r2SCAN gives a Ga atom (bonded to 4 O; 3.84 Å from the defect) at an O vacancy holding one H (charge +1; as H on metal; the missing O was bonded to 3 Ga; nearest metals Ga at 1.7 Å, Ga at 2.0 Å, Ga at 2.7 Å, Zn at 3.2 Å and Zn at 3.2 Å) in amorphous Ga-Zn oxide (Ga:Zn = 1:1) (remark: such values missed their lab check; a learned potential made the glass) a quadrupole coupling C_Q of ⁷¹Ga of 18.6 MHz and a field-gradient asymmetry η of 0.80.

PBEsol predicts that vacancy-compensated Er-doped Pca2₁ ZrO2, Er on 6.25% of cation sites and vacancies on 1.56% of O sites (stress-free, one quasi-random Zr30Er2O63 cell, uniform polarization reversal with oxygen crossing the cation planes, through Pbcm) (remark: not checked against measurements) has a switching barrier of 136.8 meV per formula unit, an energy of the reversed state relative to the start, with the dopants left in place of 2.2 meV per formula unit and a spontaneous polarization (half the charge switched along c) of 66.3 μC/cm².

r2SCAN on HSE06 geometries predicts that a Zn vacancy defect in zinc(II) oxide (charge -1, spin 1/2, about Cs symmetry, nucleus: O with 4 Zn at 1.96 to 1.99 Å, 3.01 Å from the atom with the most spin, mean of 2 alike) has a quadrupole coupling eQVzz/h of ¹⁷O of -0.58 MHz and a net spin on the atom (in its Voronoi cell) of 0.038 electrons.

r2SCAN + spin-orbit coupling + Boltzmann transport with a constant mean free path gives B2 PdBe (Pm-3m) (r2SCAN structure) (remark: not checked against measurements; the lattice has imaginary phonons at 295 K in one or more functionals) a transverse orbital magnetoresistance Δρ/ρ (averaged over three axes, with field times mean free path at 100 T nm) of 0.69 %, a transverse orbital magnetoresistance Δρ/ρ (averaged over three axes, with field times mean free path at 1000 T nm) of 22 %, a longitudinal orbital magnetoresistance Δρ/ρ (averaged over three axes, with field times mean free path at 100 T nm) of 0.082 % and a longitudinal orbital magnetoresistance Δρ/ρ (averaged over three axes, with field times mean free path at 1000 T nm) of 2.5 %.

PBE0-D3(BJ)//ωB97X-D3(BJ) predicts that gas-phase negative ion formation via e⁻ + RhH2Cl → RhHCl + H⁻ (remark: not checked against measurements; a species has a lower, rearranged form) has a thermochemical threshold energy at 0 K of 2.02 eV.

ωB97M-V//PBE0-D3(BJ) gives the gas-phase reaction W(CO)5(NMe3) → W(CO)5 + NMe3 (remark: this method missed its lab check) a bond dissociation enthalpy at 298 K of 147.6 kJ/mol, a Gibbs energy of reaction at 298 K and 1 bar of 92 kJ/mol, a Gibbs energy of reaction at 500 K and 1 bar of 53 kJ/mol and a Gibbs energy of reaction at 700 K and 1 bar of 15 kJ/mol.

r2SCAN+rVV10 gives Al(110) slab, initially bare, with H surface coverage of 8.9 atoms per square nanometre (0.90 nm² cell) (remark: a rebuilt layer, which a real surface needn't reach) a mean Bader charge (added H bonded to 2 Al) of -0.85 e and a mean H-Al bond length (added H bonded to 2 Al) of 1.744 Å.

PBEsol gives a freestanding 1.81-nm-thick (111)-oriented thin film of platinum (Fm-3m) (8 atomic layers) a relaxed interlayer spacing (layers 1 and 2 from the top) of 2.279 Å, a relaxed interlayer spacing (layers 2 and 3 from the top) of 2.248 Å and a relaxed interlayer spacing (layers 3 and 4 from the top) of 2.251 Å.

r2SCAN on r2SCAN+rVV10 geometries gives a surface Al atom (bonded to 6 Ru and 4 Al, and to Ga of the adsorbate; 0.1 Å below the adsorbate-free surface's top heavy atom) beside intact adsorbed GaMe3 on clean RuAl(110) (coverage 1.00 per nm²) (remark: at best metastable, as a reacted form is lower) a Bader charge of Al (ground state) of 1.80 e and a Bader charge of Al (with the core hole, counting its charge) of 0.28 e.

HSE06 ΔSCF on r2SCAN+rVV10 geometries gives a surface Hf atom (bonded to 7 O, and to F of the adsorbate; 4.4 Å below the adsorbate-free surface's top heavy atom; one of 2 alike) beside reacted ClF3 (split into ClF (with no bond to the surface) and 2 × F (on Hf)) on amorphous HfO2 with 6.7 OH per nm² (coverage 0.84 per nm²) (remark: its lab check passed, but had no case like this; one small patch, and a learned potential made the glass; its calibration, in a metal, may not carry over; other products may be lower; less sure for a transition metal in a compound) a core-level Hf 4f7/2 binding energy (from the vacuum level of the adsorbate-free surface, calibrated to one measured line) of 20.63 eV.

harmonic transition-state theory on r2SCAN+rVV10//rev-vdW-DF2 gives the reaction O2* → 2 O* on Si-terminated CoSi2(111) (remark: the same calculation in rev-vdW-DF2 missed its lab check on barriers; it probably has a faster way to split; no saddle, as the path falls straight to the products; a reactant or product has no intact minimum) a log10 of the backward rate constant in s⁻¹ (300 °C, per site at unit coverages) of -15.0.

ωB97M-V/SMD//B3LYP-D4 gives the third transition state in the aqueous cleavage of the Si-N bond of SiF3-N(SiH3)2 (a cluster model of silicon nitride) by HF with acetic acid (3 further explicit waters, etchant at 1 mol/L, its parts already together, associative path; at this point: Si-O forms) a Si-N Wiberg bond order (bond to the leaving group) of 0.46, an intrinsic atomic orbital charge on the central Si of 2.04 e, an intrinsic atomic orbital charge on the leaving N of -1.11 e and a Si-O Wiberg bond order (forming bond) of 0.04.

ωB97X-D3(BJ) predicts that the gas-phase abstraction Ir(MeCp)(chd) + OH → Ir(cyclo[CH2CHCHCHCHCH])(MeCp) + H2O (chd: 1,3-cyclohexadiene) has a reaction entropy at 298 K and 1 bar of 14.5 J/(mol K) and a zero-point contribution to the reaction enthalpy of -4.6 kJ/mol.

r2SCAN on HSE06 geometries gives Ge on Si's site next to a vacancy of C in 4H-SiC (P63mc) (4H polytype, charge -1, spin 1/2, on the hexagonal site of C and the hexagonal site of Si, about C1 symmetry, nucleus: C with 4 Si at 1.87 to 1.91 Å, 4.74 Å from the atom with the most spin) a net spin on the atom (in its Voronoi cell) of 0.039 electrons.

r2SCAN predicts that Hf on the Zr site in monoclinic zirconium dioxide (charge 0, atom: Zr with 7 O at 2.05 to 2.28 Å, 3.9 Å from the defect) has a Bader charge of Zr (ground state) of 2.66 e and a change in the Bader charge of Zr (from the perfect crystal) of 0.00 e.

optB88-vdW//r2SCAN+rVV10 predicts that the reaction thiophene → C4H3S* + H* (by C-H scission) on Cu(111) (clean surface) (0.88 nm² cell) (remark: r2SCAN+rVV10 missed its lab check on barriers) has an activation barrier (from the adsorbed state) of 1.48 eV and a transition-state energy (relative to the separated reactants) of 0.84 eV.

HISS gives near-interface H interstitial in the m-HfO2(001)/a-SiO2 stack (0.5 Å into the amorphous SiO2 from interface 1, bonded to 1 O at charge +1, bonded to 2 Hf at charge -1, Fermi level at the VBM of monoclinic HfO2, against H2 molecules) (remark: one site in one model; the H stays a proton, with its electrons on the stack's own atoms; not checked against measurements) a formation energy (charge 0) of 1.64 eV.

r2SCAN+rVV10//rev-vdW-DF2 gives the reaction CF3C(O)2CHC(CF3)O* → hfac* + O* on Ir(111) (hfac: hexafluoroacetylacetonate) (remark: not checked against measurements) a reaction energy (each species adsorbed separately) of -0.27 eV.

HSE06//r2SCAN+rVV10 predicts that the reaction HCl(g) → Cl(surface) + 1/2 H2(g) on GaAs (110) surface, bare before adsorption, with 11.8 × 10¹⁴ Cl atoms/cm² adsorbed (1.35 nm² cell) (remark: r2SCAN+rVV10 missed its lab check on metals; a rebuilt layer, which a real surface needn't reach) has a mean reaction energy (from zero up to this coverage) of -0.44 eV.

HSE06 on r2SCAN geometries predicts that a Zn atom (bonded to 5 O; 3.89 Å from the defect) at interstitial H (charge -1; as H on metal; nearest metals In at 1.9 Å, In at 2.0 Å, In at 2.7 Å, In at 2.9 Å and In at 3.4 Å) in amorphous indium zinc oxide with an atomic In:Zn ratio of 5:1 (remark: such values missed their lab check; a learned potential made the glass; usually not the lowest form at this charge; includes a lasting rearrangement of the glass) has a quadrupole coupling C_Q of ⁶⁷Zn of -15.7 MHz.

rev-vdW-DF2 gives atomic Cl adsorbed on Si/Ti-terminated C54-TiSi2(131) (axes a < b < c) a zero-point energy change on adsorption of 0.03 eV, a net Bader charge on the adsorbate of -0.59 e, a work function change on adsorption (one adsorbate per 1.11 nm²) of 0.54 eV and a highest harmonic wavenumber of the adsorbate of 306 cm-1.

PBEsol on HSE06 geometries gives the model's 4 O atoms bonded to two Al, one Hf and one Zr in the orthorhombic Hf0.5Zr0.5O2 in a stack of interface model of orthorhombic Hf0.5Zr0.5O2(100) on a-Al2O3 (remark: atoms' shifts narrowly missed their lab check; one small model of the interface; the alloy is an ordered stand-in) a mean initial-state O 1s binding-energy shift (relative to the mean line inside the orthorhombic Hf0.5Zr0.5O2) of -0.06 eV, a lowest initial-state O 1s binding-energy shift (relative to the mean line inside the orthorhombic Hf0.5Zr0.5O2) of -0.15 eV and a highest initial-state O 1s binding-energy shift (relative to the mean line inside the orthorhombic Hf0.5Zr0.5O2) of -0.02 eV.

ωB97X-D3(BJ) predicts that gaseous Co(CO)(NO)(CNMe)⁺ (doublet, cation of: carbonyl(methyl isocyanide)(nitrosyl)cobalt) has a Hirshfeld charge on the Co atom of 0.32 e, a Hirshfeld charge on the carbonyl ligand of 0.18 e, a Hirshfeld charge on the nitrosyl ligand of 0.17 e, a Hirshfeld charge on the methyl isocyanide ligand of 0.33 e, a Hirshfeld spin population on the Co atom of 1.80 and a Hirshfeld spin population on the carbonyl ligand of 0.01.

r2SCAN+rVV10 predicts that GeCl4/α-Al2O3(0001) (clean surface) (coverage 0.73 per nm², intact) (remark: at best metastable, as a reacted form is lower in r2SCAN+rVV10) has a shortest bond from adsorbate Cl to surface Al of 2.74 Å and a largest change in Ge-Cl bond length on adsorption of 0.019 Å.

rev-vdW-DF2 gives Al(CH3CH(CH2)CH3)Cp adsorbed on Al-terminated Al3Ti(110) (remark: this method missed its lab check; some starts fell apart, so it may be short-lived) a formation energy (against Al(s), CH4(g) and H2(g)) of 7.00 eV.

ωB97X-D3(BJ) gives an intermediate of the gas-phase oxidative addition RhCp(CO) + CH4 → RhH(CH3)Cp(CO) (singlet, with both the old and the new bonds) a C-H distance (bond that the reaction breaks) of 1.14 Å, a C-H Mayer bond order (bond that the reaction breaks) of 0.82, a Rh-C distance (bond that the reaction forms) of 2.47 Å, a Rh-C Mayer bond order (bond that the reaction forms) of 0.25, a Rh-H distance (bond that the reaction forms) of 1.87 Å and a Rh-H Mayer bond order (bond that the reaction forms) of 0.20.

LAK on r2SCAN geometries gives an O atom (bonded to 1 In and 2 Zn; 2.70 Å from the defect) at interstitial H (charge -1; as H on metal; nearest metals Zn at 1.6 Å, Zn at 1.8 Å, In at 2.6 Å, In at 2.8 Å and Zn at 3.2 Å) in amorphous indium zinc oxide with an atomic In:Zn ratio of 1:1 (remark: such values missed their lab check; a learned potential made the glass; usually not the lowest form at this charge; includes a lasting rearrangement of the glass) a quadrupole coupling C_Q of ¹⁷O of 3.41 MHz.

B3LYP-D4/C-PCM predicts that the intermediate in the aqueous cleavage of the Ta-N bond of TaO(OH)2-NHTaO(OH)2 (a cluster model of the oxidised surface of a nitride of Ta) by HF2⁻ (3 further explicit waters, etchant at 1 mol/L, a path on which the metal first binds the new group; at this point: with the bond whole and a new group other than water on the metal) has a Ta-N distance (bond to the leaving group) of 2.251 Å, a Ta-F distance (new bond) of 1.983 Å and an angle between the new bond and the bond to the leaving group of 82 degrees.

HSE06 + Boltzmann transport with a constant mean free path gives YRh3 (P63/mmc) (r2SCAN structure) (remark: the same calculation in r2SCAN missed its lab check) an ordinary weak-field Hall coefficient at 295 K (negative if electron-like) (field along a) of -1.59 ×10⁻¹⁰ m³/C, an ordinary weak-field Hall coefficient at 295 K (negative if electron-like) (field along c) of 2.89 ×10⁻¹⁰ m³/C and an ordinary weak-field Hall coefficient at 295 K (negative if electron-like) (averaged over directions) of -0.097 ×10⁻¹⁰ m³/C.

ωB97M-V//ωB97X-D3(BJ) predicts that the gas-phase ion-pair formation e⁻ + AlBr3(py) → AlBr3⁻ + pyridine⁺ + e⁻ (py: pyridine) (remark: not checked against measurements) has a thermochemical threshold energy at 0 K of 9.39 eV.

a collision-limit estimate on r2SCAN-D4//PBE0-D3(BJ) predicts that the gas-phase reaction Se(NHtBu)2 → Se(NHtBu) + NHtBu (remark: not checked against measurements) has a log10 of an upper bound on the high-pressure rate constant in s⁻¹ (200 °C) of 0.7, a log10 of an upper bound on the high-pressure rate constant in s⁻¹ (300 °C) of 4.2 and a log10 of an upper bound on the high-pressure rate constant in s⁻¹ (400 °C) of 6.7.

PBEsol gives Mo at the (11-24)[1-100] symmetric tilt grain boundary in hcp Ru (1.55 solute atoms per nm²) (remark: the same calculation in r2SCAN missed its lab check) a segregation energy from its most stable site in bulk Ru (negative if bound) (most stable site) of -0.17 eV.